Simulation summary

| Crystal | System | Theory | Remark | ⁶⁷Zn quadrupolar coupling constant C_Q [MHz] |
|---|---|---|---|---|
| a-InGaZnO4 cooled at a rate of 3 × 10¹² K/s | Zn atom (bonded to 4 O at 1.88 to 2.02 Å), defect-free, melt-quenched sample 4 | r2SCAN with semicore states | such values missed their lab check; a learned potential made the glass | -20.4 |